First-principles data

an As₄Ca₃Zn₂(0 1 0) slab (space group #12) (8.2 Å thick film) was studied in hybrid DFT (HSE06), where its EA equals 3.48 eV.

A neutral I vacancy defect (VI) (2-fold site) in a sheet of I₃Y (cell size N_atoms = 32) was studied in DFT-PBEsol, where its height difference Δz between the highest and lowest atoms equals 4.673 angstrom, its average outward displacement of the defect's nearest neighbors equals 0.052 angstrom and its largest displacement of a host atom equals 0.123 angstrom.

Within DFT (r2SCAN), a Cu₂PrSi₂(1 0 0) slab (space group #139) (4.0 Å thick film) is found to have a net magnetic moment μ of 0.46 Bohr magnetons per atom.

an InRuScZr(1 1 0) slab (space group #99) (11.4 Å thick film) was studied in DFT (r2SCAN), where its work function φ equals 4.16 eV.

Mo3RuN4 (space group P-6m2) was studied in PET-OMat-S (machine-learned potential), where its Hill-averaged shear modulus G_H equals 141.6 GPa, its Hill Young's modulus E_H equals 370.5 GPa, its elastic stiffness constant C11 equals 523.1 GPa, its elastic stiffness constant C12 equals 221.7 GPa, its elastic stiffness constant C13 equals 193.9 GPa and its elastic stiffness constant C33 equals 636.4 GPa.

an Au₂Sb(0001) slab (space group #194) (12.8 Å thick film) was studied in r2SCAN+SOC, where its work function φ equals 4.71 eV.

Within BLYP, the (001) surface of MnTe2 (space group Pa-3) (6.3 Å film) (remark: doubtful: it includes the strain energy of another functional's geometry) is found to have a surface energy per unit area of -0.37 J/m2.

a BiPd₄Pt₄(1 0 0) slab (space group #139) (16.9 Å thick film) was studied in DFT (r2SCAN), where its work function φ equals 4.81 eV.

A 2D form of MoSSe (space group #58) (2-layer-thick film) was studied in HISS+SOC, where its EA equals 3.98 eV.

Within hybrid DFT (HSE06), a neutral Te-on-Se antisite defect (TeSe) in Pb₆S₃Se₂Te (space group #164) (36-atom supercell, elemental reference states) is found to have a formation energy of 0.44 eV.

Within evGW@r2SCAN, AgAlS₂ (space group #166) is found to have a theoretical largest spacing between adjacent energy levels near the Fermi level of 3.006 eV and a theoretical HOMO-LUMO energy gap ΔE_HL of 3.006 eV. Measurements on AgAlS2 (chalcopyrite, I-42d) find a band gap of 3.13 eV.

A P-on-N substitution (PN) in As₄Ga₇N₃ (space group #146) (site fraction 1/6) was studied in DFT (r2SCAN), where its length of lattice vector a equals 9.735 angstrom, its unit-cell parameter c equals 9.051 angstrom, its mean dopant–neighbour distance over the 4 closest atoms equals 2.334 angstrom and its volume change per atom equals 4.256 %.

An O-on-F substitution (OF) (site 2 of 6) in a sheet of Bi₂F₁₂Zn (doped with 8.33% oxygen) was studied in DFT-PBEsol (remark: doubtful), where its IP equals 9.65 eV.

Within DFT (r2SCAN), a N₂NbY(1 0 0) slab (space group #62) (11.2 Å thick film) is found to have a mean nearest-neighbor separation of 2.082 angstrom, a slab thickness d between the centres of the outermost atoms of 10.07 angstrom and a minimum interatomic distance of 1.804 angstrom.

A Pt-on-Ni substitution (PtNi) in IrNi (space group #166) (site fraction 1/16) was studied in DFT (r2SCAN), where its length of lattice vector a equals 2.658 angstrom, its unit-cell parameter c equals 12.47 angstrom, its mean dopant–neighbour distance over the 12 closest atoms equals 2.656 angstrom and its volume change per atom equals 1.169 %.

chalcopyrite CdSnAs2 (space group I-42d) was studied in MACE-MPA-0 (machine-learned potential), where its Hill-averaged shear modulus G_H equals 14.35 GPa, its Hill Young's modulus E_H equals 39.11 GPa, its elastic stiffness constant C11 equals 61.61 GPa, its elastic stiffness constant C12 equals 43.70 GPa, its elastic stiffness constant C13 equals 40.72 GPa and its elastic stiffness constant C33 equals 55.41 GPa. As measured, CdSnAs2 (I-42d) has a Young's modulus of 75 GPa.